Calculated properties

crystal  case  theory  remark  result
180° (100) wall between ferroelectric domains of Pca21 orthorhombic ZrO2  0% a-axis and -3% b-axis strain transverse to the polar axis, tetragonal pattern maintained, polar layers half a cell out of registry  HSE06 on r2SCAN+rVV10 geometries  not checked against measurements  domain-wall energy 409.6 mJ/m²; barrier for rigid one-step wall motion, O staying in its cation tetrahedron 2.8 mJ/m²
(11-20) 180° domain wall in wurtzite GaN  armchair inversion domain wall, biaxial strain of +4% normal to the polar axis  LDA on r2SCAN+rVV10 geometries  not checked against measurements  domain-wall energy 311.5 mJ/m²; DW migration barrier (whole wall, one step) 242.4 mJ/m²
(31-40) 180° domain wall in wurtzite SiC  an IDB* broken by a kink at every 3.5 cells, which steps forward by shifting these kinks along, with both directions across the polar axis strained by -2%  PBEsol  not checked against measurements  domain-wall energy 582.7 mJ/m²; DW migration barrier (whole wall, one step) 292.8 mJ/m²; polarization change from one side of the DW to the other 400.1 μC/cm2
180° (010) wall between ferroelectric domains of Pca21 orthorhombic HfO2  with the tetragonal pattern reversed and the polar layers shifted by half a cell, at -1% biaxial strain across the polar axis  r2SCAN  not checked against measurements; a lower form on the path isn't counted  domain-wall energy 307.5 mJ/m²; barrier for rigid one-step wall motion, O staying in its cation tetrahedron 536.3 mJ/m²
(10-10) 180° domain wall in wurtzite Al0.796B0.204N  zigzag-type IDB*, one random solid-solution snapshot, N = 216 sites  r2SCAN on r2SCAN+rVV10 geometries  not checked against measurements  domain-wall energy 234 mJ/m²
(31-40) 180° domain wall in wurtzite InN  an IDB* broken by a kink at every 3.5 cells, which steps forward by shifting these kinks along, with both directions across the polar axis strained by -2%  LDA on r2SCAN+rVV10 geometries  not checked against measurements; one structure has almost no gap  domain-wall energy 282.9 mJ/m²; DW migration barrier (whole wall, one step) 132.0 mJ/m²
180° (010) wall between ferroelectric domains of Pca21 orthorhombic Hf0.125Zr0.875O2  tetragonal component switched, polar layers matched across the boundary, locally orthorhombic Pbca, one sample of random alloy disorder on 168 sites  PBEsol on r2SCAN+rVV10 geometries  not checked against measurements  domain-wall energy -12 mJ/m²; mean barrier for the wall to move one step, held flat (with oxygen crossing the cation plane) 210 mJ/m²
(10-10) 180° domain wall in wurtzite Al0.917Sc0.083N  zigzag-type IDB*, one random solid-solution snapshot, N = 216 sites  r2SCAN+rVV10  not checked against measurements  domain-wall energy 214 mJ/m²; mean DW migration barrier, planar wall, per step 512 mJ/m²
t-BaTiO3, 180° domain wall, (100) wall plane  at -2.5% biaxial strain perpendicular to the polar axis  r2SCAN  not checked against measurements  domain-wall energy 34.6 mJ/m²; DW migration barrier (whole wall, one step) 203.8 mJ/m²; polarization change from one side of the DW to the other 111.7 μC/cm2
180° (100) wall between ferroelectric domains of Pca21 orthorhombic Hf0.5Zr0.5O2  with the tetragonal pattern reversed and the polar layers in register, cations ordered in planes that alternate along c, at -3% biaxial strain across the polar axis  r2SCAN+rVV10  not checked against measurements  domain-wall energy 103.4 mJ/m²; energy barrier for rigid translation of the entire wall by one step, O crossing the cation plane 59.3 mJ/m²; change in P across the wall, with O moving through the cation plane 130.0 μC/cm2; expansion across the domain wall -6 pm
(11-20) 180° domain wall in wurtzite Al0.667Yb0.333N  armchair domain wall, single random-alloy snapshot (240 sites)  r2SCAN on r2SCAN+rVV10 geometries  not checked against measurements  domain-wall energy 221 mJ/m²
(11-20) 180° domain wall in wurtzite Ga0.567Sc0.433N  armchair domain wall, single random-alloy snapshot (240 sites)  HSE06 on r2SCAN+rVV10 geometries  not checked against measurements  domain-wall energy 200 mJ/m²; mean DW migration barrier, planar wall, per step 141 mJ/m²
the 180° domain wall on (11-20) in wurtzite Al0.542Sc0.458N  the armchair inversion boundary, one random arrangement of 240 sites  r2SCAN+rVV10  not checked against measurements  domain-wall energy 166 mJ/m²; mean DW migration barrier, planar wall, per step 117 mJ/m²
the 180° domain wall on (10-10) in wurtzite ZnSe  the zigzag inversion boundary IDB*  RPA@r2SCAN on r2SCAN+rVV10 geometries  not checked against measurements; in a short cell, with convergence untested  domain-wall energy 150 mJ/m²; DW migration barrier (whole wall, one step) 234.0 mJ/m²
(10-10) 180° domain wall in wurtzite AlN  IDB* boundary on {10-10}, +1% equibiaxial strain ⊥ c  r2SCAN+rVV10  not checked against measurements  domain-wall energy 244.4 mJ/m²; DW migration barrier (whole wall, one step) 482.1 mJ/m²; Ec for barrierless motion of the whole domain wall (0 K) 26 MV/cm; polarization change from one side of the DW to the other 260.3 μC/cm2
(21-30) 180° domain wall in wurtzite BeO  an IDB* broken by a kink at every 2.5 cells, which steps forward by shifting these kinks along, with both directions across the polar axis strained by +4%  r2SCAN+rVV10  not checked against measurements  domain-wall energy 216.3 mJ/m²; DW migration barrier (whole wall, one step) 162.0 mJ/m²; Ec for barrierless motion of the whole domain wall (0 K) 29 MV/cm; polarization change from one side of the DW to the other 227.7 μC/cm2